compound  space group  case  functional  remark  result
Hf₂YLaO₇  Imma, no. 74  under biaxial strain of +1% in the (100) plane  SevenNet-l3i5 (machine-learned potential)  -  strain energy Es 2.629 meV per atom; average in-plane stress (tensile positive) 3.047 GPa
ordered YIn₀.₅Ga₀.₅O₃  P-6m2, no. 187  under biaxial strain of +1% in the (10-10) plane  PBE0@PBE  -  computed energy band gap 4.56 eV
Be₄CdS₄Te  R3m, no. 160  -  DFT-PBE  -  volume per atom 18.2 Å³/atom
ReW₄  R-3m, no. 166  -  SCAN  -  volume per atom 15.3 Å³/atom
GeSe₂  Fdd2, no. 43  under biaxial strain of +1.5% in the (001) plane  SevenNet-0 (machine-learned potential)  doubtful: it relaxed to a cell whose proportions differ from the given one's by over 8%  volume per atom 36.2 Å³/atom
PNbSe₄  Cmmm, no. 65  -  DFT-PBE  -  E_f -0.18 eV per atom
ordered TlGeCl₁.₅Br₁.₅  P-4m2, no. 115  pressure: 1.5 GPa  DFT-PBEsol  -  unit-cell edge length a 5.180 Å; cell parameter along the c axis 10.36 Å; density 5.374 g/cm3; mean nearest-neighbour distance 2.780 Å; shortest Cl–neighbor distance in the first coordination shell 2.503 Å; maximum first-shell bond length around chlorine 2.590 Å
fluorite-type In₂Pt  -  -  SevenNet-0 (machine-learned potential)  without LO-TO splitting  ω_max(Γ) 110 cm^-1
Mo₃Ta  P4/mmm, no. 123  -  DFT-PBE  doubtful: it includes the strain energy of another functional's geometry  E_f -0.11 eV per atom
Pr₂EuLi₄Si₄  Immm, no. 71  -  PBE+U  -  unit-cell edge length a 4.420 Å; lattice parameter b 6.926 Å; cell parameter along the c axis 14.86 Å
Ga₃PbCo₃Mn  R3, no. 146  -  PW91  -  magnetization M 0.63 μB/atom
Cd3PSb  P3m1  at 2 GPa  DFT-PBEsol  -  volume per atom 22.8 Å³/atom